Calculated properties

Compound & Symmetry & System & Functional & Remark & Result \\
\hline
cubic CdPd & No. 221 & - & MS1 & doubtful & mean carrier speed at the Fermi energy 7.884 10⁵ m/s \\
monoclinic Au2GeSe3 & No. 9 & - & PET-OMAD-S (machine-learned potential) & without LO-TO splitting & highest Γ-point phonon frequency 274 cm-1 \\
tetragonal AgLaCa & No. 107 & - & SevenNet-l3i5 (machine-learned potential) & - & incompressibility 31 GPa \\
orthorhombic Ni3Pt2Co & No. 47 & pressurized to 4 GPa & PBEsol & - & reflectivity at 589 nm 70.55 %; real part of the complex refractive index at 589 nm 2.389; imaginary refractive index (589 nm) 4.579; real part of the complex refractive index at 193 nm 1.384; imaginary refractive index (193 nm) 1.666 \\
orthorhombic Sn2Mn3 & No. 62 & under biaxial strain of -1.5% in the (001) plane & mTASK & - & magnetic moment 2.10 Bohr magnetons per atom \\
trigonal Zr2C & No. 164 & keeping the Ti2C lattice & PBEsol & - & N(E) within ~0.2 eV of E_F 0.706 states/eV per atom; mean carrier speed at the Fermi energy 3.981 10⁵ m/s \\
D03 AlFe3 & - & under uniaxial strain of -0.75% in the [110] direction & r2SCAN & doubtful: the cells may differ in a second way, such as a distortion that only some of them made, so their differences needn't come from the stated change & stress along the uniaxial loading direction (positive for tension) 4.181 GPa \\
C15 Al2Pu & - & - & PBEsol & not the ground state & lowest optical phonon frequency at Γ (imaginary shown as negative) 56.45 cm-1 \\